- MnScC2 [R-3m]: SevenNet-0 (machine-learned potential) (remark: doubtful: it relaxed to a cell whose proportions differ from the given one's by over 8%) shear modulus (Hill average) 76.78 GPa, Young's modulus (Hill average) 205.1 GPa, elastic constant C11 315.8 GPa, elastic constant C12 178.9 GPa, elastic constant C13 162.3 GPa, elastic constant C33 250.3 GPa
- I-AuBr: optB88-vdW mean electron mass 0.66 m_e
- TaSi7C8 [P3m1]: r2SCAN (remark: doubtful: it includes the strain energy of another functional's geometry) energy of formation -0.25 eV/atom
- CrTa2N3 [P-6m2], at 4 gigapascals: LDA lattice constant a 2.844 Å, lattice constant c 8.175 Å, density 13.22 g/cm³, mean distance to the nearest neighbour 2.115 Å
- MoTi3Si4 [Pmmm], biaxially strained by -0.75% in the (010) plane: PET-OMat-S (machine-learned potential) (remark: without LO-TO splitting) top optical phonon 414 cm-1
- TlLuTe2 [I4/mcm]: r2SCAN (remark: without LO-TO splitting) top optical phonon 164 cm-1
- Zn3Mg5Se8 [R3m]: optB88-vdW calculated smallest direct gap 0.478 eV
- Sc4ZnCdO8 [F-43m], constrained to the CdZnIn4O8 lattice: PBEsol calculated band gap 2.67 eV
- Li2GeCrS6 [R3]: PBEsol (remark: doubtful) density of states within about 0.2 eV of the Fermi level 0.224 states/eV per atom
- TaNbV2O10 [Pm], -1.2% biaxial strain in the (100) plane: r2SCAN (remark: doubtful: two programs disagree under PBEsol) shortest distance from V to its first shell of neighbours 1.582 Å
- Zr2NP [R-3m]: rev-vdW-DF2 volume 15.1 Å³/atom
- VTa3O8 [P2/m]: PBE lattice constant a 4.834 Å, lattice constant b 3.000 Å, lattice constant c 9.709 Å, density 8.514 g/cm³, mean distance to the nearest neighbour 1.992 Å, β of the conventional cell 90.19 °
- ZrSnS2Se2, sheet: PET-OMat-S (machine-learned potential) energy of formation -0.84 eV/atom
- Cs2Pb2Cl3Br3 [P-4m2], at 2 GPa: r2SCAN mean electron mass 0.23 m_e
- Sn2PbMg2S5 [I4/mmm], biaxially strained by +2% in the (001) plane, cell otherwise fixed: PBE calculated band gap 0.22 eV
- Ge3SiC2 [P3m1], at 3 gigapascals: LDA density of states within about 0.2 eV of the Fermi level 0.312 states/eV per atom